We ran HSE06 ΔSCF on r2SCAN+rVV10 geometries on an N atom (in C7H10HfN; bonded to 2 C and Hf; accepting an H bond from O) of the adsorbed product of the step O-Hf(C5H5)(NMe2)2* → O-Hf(C5H5)(NMeCH2)* + HNMe2 (earlier: HfCp(NMe2)3 binds at O-H and loses NMe2 as HNMe2) on α-cristobalite SiO$_2$(101) slab with single (Q3) silanols at a coverage of 4.9 nm⁻² (θ = 0.61 nm⁻²) (remark: not checked against measurements; the product may have lower forms) and found that its N 1s core-level shift (CLS) vs. N bonded to 2 C and Hf in gas-phase CpHf(NMe2)3, averaged over 3 such atoms is -0.09 eV.
When an N atom (bonded to 3 Si at 1.76 to 1.78 Å; 2.4 Å from the defect's centre; 0.2 Å into the Si from the interface) at an O vacancy (charge 0; 0.5 Å into the amorphous Si2N2O from the interface) in a stack of Si$_2$N$_2$O-covered Si(001) is calculated with HSE06 ΔSCF (remark: atoms' shifts narrowly missed their lab check; one small model of the interface; includes this model's interface dipole), the ΔBE(N 1s) vs. the interior mean of defect-free amorphous Si$_2$N$_2$O is -0.34 eV.
We ran PBEsol ΔSCF on r2SCAN+rVV10 geometries on an N atom (in C6H18N3Sn; bonded to 2 C and Sn) of reacted Sn(NMe2)4 (split into C6H18N3Sn (on Ta) and C2H6N (on Ta)) on bare cubic TaN(100), distorted (coverage 0.65 per nm²) (remark: not checked against measurements; the thin slab distorts; the surface is metastable, as it has a lower form; the slab is probably too thin, so it may be 0.4 eV off; other products may be lower; the hole is probably overscreened in this small cell) and found that its Fermi-referenced nitrogen 1s binding energy plus the adsorbate-free surface's work function, minus the 1s binding energy of nitrogen bonded to 2 C and Sn in gaseous Sn(NMe2)4 is -1.19 eV.
We ran r2SCAN ΔSCF on r2SCAN+rVV10 geometries on an N atom (bonded to 2 H and N, and to Hf of the surface; donating an H bond to O; one of 2 alike) of intact adsorbed N2H4 on HfO$_2$(001) (monoclinic, clean surface) (θ = 0.95 nm⁻²) (remark: not checked against measurements; the surface is metastable, as it has a lower form) and found that its BE(N 1s) − BE(N 1s, N bonded to 2 H and N in N$_2$H$_4$ gas) is 1.05 eV, its ΔBE_initial-state(N 1s) vs. N bonded to 2 H and N in N$_2$H$_4$(g) is 2.99 eV and its core-hole screening contribution to the N 1s binding energy shift with respect to N bound to 2 H and another N in gaseous N$_2$H$_4$ is -1.94 eV.
We ran PBEsol ΔSCF on r2SCAN+rVV10 geometries on an N atom (in C6H18N3Ta; bonded to 2 C and Ta; N-C 1.44 Å, N-Ta 2.08 Å; one of 2 alike) of the adsorbed product of the step O-H* + O-Ta(NMe2)4* → (O)2Ta(NMe2)3* + HNMe2 (earlier: Ta(NMe2)5 binds at O-H and loses NMe2 as HNMe2) on hydroxylated hexagonal La$_2$O$_3$(0001) with a surface OH concentration of 10.0 × 10¹⁴ cm⁻² (θ = 0.83 nm⁻²) (remark: not checked against measurements; one of several forms of this termination; the surface is metastable, as it has a lower form; the product may have lower forms; a little less sure, as it converged slowly) and found that its ΔBE(N 1s) referenced to N with 2 C neighbors and one Ta neighbor in gaseous Ta(NMe2)5, 5-atom average is -2.11 eV.
We ran PBEsol ΔSCF on HSE06 geometries on an N atom (bonded to 1 H at 1.03 Å and 3 Si at 1.87 to 1.96 Å; bonded to the added H; 0.9 Å into the 4H-SiC from the interface at the C face (000-1) of 4H-SiC) at interstitial H (charge +1; 0.1 Å into the amorphous SiO2 from the interface at the C face (000-1) of 4H-SiC) in a stack of nitrided SiO2 on the polar faces of 4H-SiC (remark: atoms' shifts narrowly missed their lab check; one small model of the interface) and found that its ΔE$_B$(N 1s) relative to the same atom in the defect-free system is 2.45 eV, its initial-state contribution to the N 1s core-level shift relative to the same atom without the defect is 2.29 eV and its final-state (screening) contribution to the N 1s binding energy shift relative to the same atom in the defect-free structure is 0.16 eV.
We ran r2SCAN ΔSCF on r2SCAN+rVV10 geometries on an N atom (in C2H8AlN2; bonded to 2 H and N; accepting an H bond from N) of the adsorbed product of the step N-AlEt2* + N2H4 → N-AlEt(NHNH2)* + C2H6 (earlier: AlEt3 monomer binds at N-H and loses Et as C2H6) on AlN (10-10) face with all top aluminum sites singly occupied by NH$_2$ and all top nitrogen sites singly occupied by hydrogen (θ = 1.08 nm⁻²) (remark: not checked against measurements; the product may have lower forms) and found that its BE(N 1s) − BE(N 1s, N bonded to 2 H and N in N$_2$H$_4$ gas) is -1.90 eV, its ΔBE_initial-state(N 1s) vs. N bonded to 2 H and N in N$_2$H$_4$(g) is -0.23 eV and its core-hole screening contribution to the N 1s binding energy shift with respect to N bound to 2 H and another N in gaseous N$_2$H$_4$ is -1.67 eV.
We ran PBEsol ΔSCF on r2SCAN+rVV10 geometries on an N atom (bonded to C and W) of intact adsorbed W(NtBu)2(NMe2)2 on non-crystalline Al$_2$O$_3$ carrying 7.2 OH per nm² of surface (θ = 0.45 nm⁻²) (remark: not checked against measurements; one small patch, and a learned potential made the glass; the surface is metastable, as it has a lower form; at best metastable, as a reacted form is lower) and found that its core-level N 1s binding-energy shift (relative to N bonded to C and W in gaseous W(NtBu)2(NMe2)2) is 0.66 eV.